Formula & Symmetry & Case & Method & Remark & Result & observed \\
\hline
ordered In$_{0.625}$Ga$_{0.375}$Te$_{0.125}$Se$_{0.875}$ & Pm & - & optB88-vdW & doubtful: it includes the strain energy of another functional's geometry & E$_f$ -0.48 eV/atom & - \\
La2MnIr3Si4 & P-4m2 & - & DFT (r2SCAN) & - & DOS near E$_F$ (about ±0.4 eV) 0.594 states/eV per atom; electron spin polarization in an energy window around E$_F$ -0.85 %; max. atomic spin moment m$_s$ 3.522 μ_B & - \\
LaRhIn$_2$ & Cmcm & - & HSEsol & - & DOS near E$_F$ (about ±0.4 eV) 0.357 states/eV per atom & - \\
Cd$_5$ZnSe$_6$ & P3m1 & $\mathrm{V_{Se}}$ (q = 0) defect (site 1 of 6), vs. pure elements, 36 atoms/cell & DFT-LDA & doubtful: it includes the strain energy of another functional's geometry & defect formation enthalpy ΔH$_f$ 3.39 eV & - \\
ordered Mg$_{0.4}$Cd$_{0.4}$Zn$_{0.2}$Te & Cm & $\mathrm{Se_{Te}}$ defect (site 1 of 5), 1 of 15 replaced & PET-OMat-S (machine-learned potential) & - & substitution energy -0.57 eV & - \\
RhPtCu$_2$ & R3m & - & SOGGA & - & DOS near E$_F$ (about ±0.2 eV) 1.171 states/eV per atom; average electron speed at the Fermi level 2.769 10⁵ m/s & - \\
Sc5Te8 & C2/m & P substituting for Te (site 2 of 3), 1 in 16 & DFT (r2SCAN) & - & a 13.65 Å; lattice parameter b 8.233 Å; c-axis lattice parameter 9.767 Å; mean dopant–neighbour distance over the 3 closest atoms 2.536 Å; volumetric strain based on volume per atom -0.774 % & - \\
TiCu$_6$Al$_6$ & C2/m & - & DFT (r2SCAN) & - & a 9.733 Å; lattice parameter b 8.448 Å; c-axis lattice parameter 4.972 Å & - \\
(1 1 1) Rb$_2$ReBr$_6$ surface & Fm$\bar{3}$m & film thickness 12.1 Å & DFT (r2SCAN) & not the ground state & electron affinity (EA) 4.04 eV & - \\
(11$\bar{2}$0) ordered Rb$_2$Se$_{0.5}$Te$_{0.5}$ surface & R$\bar{3}$m & film thickness 5.8 Å & hybrid DFT (HSE06) & - & ionisation energy 3.69 eV & - \\
Al4NAs3 & C2 & neutral As vacancy (site 2 of 2), 48-atom cell & DFT (PBEsol) & - & DOS near E$_F$ (about ±0.4 eV) 0.165 states/eV per atom & - \\
NiAl3 & Pnma & (001) surface, 7.2 Å film & DFT (r2SCAN) & - & DOS near E$_F$ (about ±0.2 eV) 0.315 states/eV per atom & - \\
Hf$_2$PdNi$_3$Al$_2$ & P$\bar{4}$m2 & - & SG4 & - & DOS near E$_F$ (about ±0.4 eV) 0.638 states/eV per atom & - \\
Pd9CuIn2 & P4/mmm & neutral In-on-Pd antisite (site 1 of 4), 24-atom cell, from the pure elements & r2SCAN+D3(BJ)-ATM & - & defect formation enthalpy ΔH$_f$ -1.71 eV & - \\
(0 1 0) NbCoGe surface & Pnma & film thickness 5.6 Å & DFT (PBEsol) & - & DOS near E$_F$ (about ±0.2 eV) 1.216 states/eV per atom & - \\
K3Sb2 & C2/c & (110) surface, 19.3 Å film & DFT (r2SCAN) & - & DOS near E$_F$ (about ±0.2 eV) 0.492 states/eV per atom & - \\
(1 1 0) NaCl-type indium monoarsenide surface & - & film thickness 12.0 Å & vdW-DF-cx & doubtful: it includes the strain energy of another functional's geometry & surface energy σ 0.75 J/m^2 & InAs (F-43m): surface energy = 0.43 J/m² (single crystal, (110) face, indentation) \\
Hf$_2$ZnC & - & slab cut parallel to the (10$\bar{1}$0) plane, approximately 8 Å thick, indexed in the unit cell of the ordered structure & DFT (r2SCAN) & - & DOS near E$_F$ (about ±0.2 eV) 0.646 states/eV per atom & - \\
CrIr$_3$ & Pmmn & - & PET-OMat-S (machine-learned potential) & without LO-TO splitting & highest phonon wavenumber at q = 0 (without LO–TO splitting) 268 cm-1 & - \\
K$_2$PbSn$_2$Se$_4$ & C2/m & - & QSGW & - & calculated VBM–CBM gap 1.58 eV & - \\
SnSi$_5$CGe$_5$ & Pmm2 & $\mathrm{C_{Sn}}$ (q = 0) defect, supercell size: 48 atoms & DFT (PBEsol) & - & DOS near E$_F$ (about ±0.4 eV) 0.122 states/eV per atom & - \\
Rb$_2$GeClBr$_3$ & Immm & $\mathrm{V_{Cl}}$ (q = 0) defect, vs. pure elements, 35 atoms/cell & hybrid DFT (HSE06) & doubtful: it includes the strain energy of another functional's geometry & defect formation enthalpy ΔH$_f$ 2.94 eV & - \\
(0 1 0) Ti$_2$VN$_3$ surface & P2$_1$/m & film thickness 8.8 Å & optB88-vdW & doubtful: it includes the strain energy of another functional's geometry & surface energy σ 2.80 J/m^2 & - \\
(1 1 0) Ti$_2$Mo$_2$Ru surface & I4/mmm & film thickness 6.5 Å & rev-vdW-DF2 & doubtful: it includes the strain energy of another functional's geometry & surface energy σ 2.86 J/m^2 & - \\
TiPd7 & I4/mmm & (100) surface, 3.9 Å film & hybrid DFT (HSE06) & - & vacuum work function 4.63 eV & - \\
(1 0 0) YTi$_2$Co$_2$ surface & I4/mmm & film thickness 8.2 Å & DFT-LDA & - & vacuum work function 3.27 eV & - \\
(1 0 0) CsCuSe surface & Cmcm & film thickness 8.2 Å & DFT (r2SCAN) & - & ionisation energy 2.71 eV & - \\
cubic perovskite strontium metasilicate & - & - & r2SCAN+D3(BJ)-ATM & - & calculated largest gap near E$_F$ 3.873 eV; calculated electronic gap between occupied and empty levels 3.873 eV & - \\
(10$\bar{1}$1) AlB2-type yttrium disilicide surface & - & film thickness 15.7 Å & DFT (PBEsol) & - & vacuum work function 4.12 eV & YSi2 (phase not stated): work function = 3 eV \\
VSnGe & P3$_2$12 & - & hybrid DFT (HSE06) & - & DOS near E$_F$ (about ±0.4 eV) 0.207 states/eV per atom; electron spin polarization in an energy window around E$_F$ -63.84 %; arithmetic mean of the Voigt and Reuss shear moduli 74.88 GPa; Hill Young's modulus E$_H$ 185.6 GPa; highest Γ-point phonon frequency of the simulation cell 252.2 cm-1; max. atomic spin moment m$_s$ 1.299 μ_B & - \\
Y2Pt2In3 & C2/m & (110) surface, 11.9 Å film & HISS+SOC & - & vacuum work function 3.49 eV & - \\
BaPdS$_2$ & - & slab cut parallel to the (110) plane, thickness ≈ 11 Å, Ca substituted for the outermost Ba & TASK & - & electron affinity (EA) 3.46 eV & - \\